DFT results

With r²SCAN, we obtain for AgIn2AsS2 (space group I-4m2) a heat of formation of -0.49 eV atom⁻¹.

Calculations on ordered Si0.5Ge0.5 (space group P-4m2) (+1% [100] uniaxial strain) with Tersoff (force field) yield a ΔE vs. the undeformed cell of 0.952 meV per atom and a σ (uniaxial, tension positive) of 1.439 GPa.

With WC, we obtain for Mg1 Rh5 (space group R32) ((0001) plane strained biaxially by +2.4%) an electronic DOS in a window of about ±0.2 eV centered on the Fermi energy of 1.482 states/eV per atom.

Calculations on As1 Ga1 In3 P3 (space group Cm) ((001) plane strained biaxially by -1.2%) with r²SCAN (remark: without LO-TO splitting) yield a highest Γ-point phonon frequency of 360 cm⁻¹.

Calculations on La2 Ni1 O6 V1 (space group R-3) with r²SCAN (remark: not the ground state) yield an elastic stiffness constant C11 of 287.2 GPa, an elastic stiffness constant C12 of 152.9 GPa, an elastic stiffness constant C13 of 119.4 GPa, an elastic stiffness constant C33 of 284.6 GPa, an elastic stiffness constant C44 of -10.47 GPa and a highest spin magnetic moment among all atomic sites of 1.640 μ_B.

Calculations on Ga2 N4 Sc1 Y1 (space group P4mm) (with the lattice vectors of YScIn2N4) with r²SCAN yield a lowest zone-center optical phonon frequency (negative if imaginary) of -271.8 cm⁻¹.

Calculations on LuAlTa2O8 (space group Cmmm) with GGA-PBEsol yield a mean atomic volume of 11.5 Å³/atom.

Calculations on Al1 Mo3 Nb3 Pt1 (space group R3) with GGA-PBEsol (remark: doubtful: the average over energy may be far from the value at the Fermi level itself, and can even change the other way) yield an electronic DOS in a window of about ±0.2 eV centered on the Fermi energy of 1.199 states/eV per atom.